Computed values

| Compound | Space group | System | Theory | WF [eV] |
|---|---|---|---|---|
| (010)-oriented Al₅Ti surface | Cmmm | 12.5 Å film | DFT-HSE06 | 4.32 |
| (100)-oriented Ga₂V₃ surface | P4/mbm | 9.8 Å film | DFT-PBEsol | 4.44 |